First-principles data

amorphous oxide of Ga and Zn in the atomic ratio 1:1, O atom (bonded to 1 Ga and 2 Zn; 2.75 Å from the defect) at an O vacancy (charge +2; the missing O was bonded to 1 Ga and 2 Zn; nearest metals Zn at 1.9 Å, Ga at 2.4 Å, Zn at 2.4 Å, Ga at 2.7 Å and Zn at 2.8 Å) by LAK on r²SCAN geometries (remark: such values missed their lab check; a learned potential made the glass) → ¹⁷O quadrupolar coupling constant C_Q 4.78 MHz
amorphous oxide of In and Zn in the atomic ratio 2:1, O atom (bonded to 2 In and 2 Zn at 2.05 to 2.15 Å), melt-quench model no. 4, without defects by LAK on r²SCAN geometries (remark: such values missed their lab check; a learned potential made the glass) → ¹⁷O quadrupolar coupling constant C_Q -1.78 MHz